Computed values

a learned potential (on structures that it relaxed and DFT didn't) gives Sr2ScAsO6 (Fm-3m) (ion: H, by: interstitial, directions: 3) a migration barrier for interstitial H in all three directions, by a learned potential of 0.57 eV.

a learned potential (on structures that it relaxed and DFT didn't) predicts that MoO(PO4) (P4/n) (ion: H, by: interstitial, directions: 3) has a migration barrier for interstitial H in all three directions, by a learned potential of 0.24 eV.

a learned potential (on structures that it relaxed and DFT didn't) predicts that LuAsO4 (I4_1/a) (ion: H, by: interstitial, directions: 3) has a migration barrier for interstitial H in all three directions, by a learned potential of 0.58 eV.

a learned potential (on structures that it relaxed and DFT didn't) predicts that KGe2TaO7 (P-31c) (ion: H, by: interstitial, directions: 3) has a migration barrier for interstitial H in all three directions, by a learned potential of 1.420 eV.

a learned potential (on structures that it relaxed and DFT didn't) predicts that CaMnO4 (I4_1/amd) (ion: H, by: interstitial, directions: 3) has a migration barrier for interstitial H in all three directions, by a learned potential of 0.49 eV.

a learned potential (on structures that it relaxed and DFT didn't) gives NaNdO2 (I4_1/amd) (ion: H, by: interstitial, directions: 3) a migration barrier for interstitial H in all three directions, by a learned potential of 0.98 eV.

a learned potential (on structures that it relaxed and DFT didn't) gives calcite-type GaBO3 (R-3c) (ion: H, by: interstitial, directions: 3) a migration barrier for interstitial H in all three directions, by a learned potential of 1.030 eV.

a learned potential (on structures that it relaxed and DFT didn't) predicts that CrO(PO4) (Pnma) (ion: H, by: interstitial, directions: 3) has a migration barrier for interstitial H in all three directions, by a learned potential of 0.96 eV.